Computed values

amorphous InGaZnO4 of low density (5.53 g/cm³), H atom (of a hydroxyl; nearest O at 0.968 and 2.88 Å; its O has Zn at 2.03 Å (which has 4 O), Zn at 2.05 Å (4 O), In at 2.47 Å (6 O)) at interstitial H (charge +1; as a hydroxyl; nearest metals Zn at 2.5 Å, Zn at 2.5 Å, In at 2.8 Å, Zn at 3.4 Å and In at 3.5 Å)
functional: LAK on r²SCAN geometries
remark: such values missed their lab check, which had only other elements; a learned potential made the glass
quadrupole coupling C_Q of ²H: 0.303 MHz
field-gradient asymmetry η: 0.02

bare Mo(110) surface, ethanol adsorbed, 1.12 nm² surface unit cell
functional: r²SCAN+rVV10
molecular adsorption energy (negative if bound): -1.08 eV